Calculated properties

* monoclinic hafnium dioxide (P21/c, no. 14), Ir at an interstitial site (Ir_i), charge 0, spin 1/2, about C1 symmetry, nucleus: Hf with 7 O at 2.09 to 2.27 Å and 1 Ir at 2.55 Å, 2.55 Å from the atom with the most spin: PBEsol on HSE06 geometries (remark: hardly checked against measurements for such a metal; this charge is never the stable one; the isotropic part lacks core polarization) A_iso(¹⁷⁷Hf) 21.6 MHz, ¹⁷⁷Hf dipolar HFC A_dip (A∥ = A_iso + 2A_dip) 4.93 MHz
* hafnium orthosilicate (I41/amd, no. 141), vacancy–P complex (V_Hf–P_Si), charge 0, spin 1/2, about C1 symmetry, nucleus: Hf with 8 O at 1.97 to 2.36 Å, 2.36 Å from the atom with the most spin: PBEsol on HSE06 geometries (remark: this charge is never the stable one; the isotropic part lacks core polarization) A_iso(¹⁷⁷Hf) -10.5 MHz, ¹⁷⁷Hf dipolar HFC A_dip (A∥ = A_iso + 2A_dip) -0.47 MHz
* HfZrO4 (Pc), La on Hf's site next to a vacancy of O, polar orthorhombic phase, Hf and Zr in alternate (001) planes, charge +2, spin 1/2, on the O site with 2 Hf and 1 Zr at a mean 2.11 Å, about C1 symmetry, nucleus: Hf with 7 O at 2.09 to 2.20 Å, 2.14 Å from the atom with the most spin: PBEsol on HSE06 geometries (remark: the defect's images may have set the spin's place; the isotropic part lacks core polarization) A_iso(¹⁷⁷Hf) -14.0 MHz, ¹⁷⁷Hf dipolar HFC A_dip (A∥ = A_iso + 2A_dip) -0.43 MHz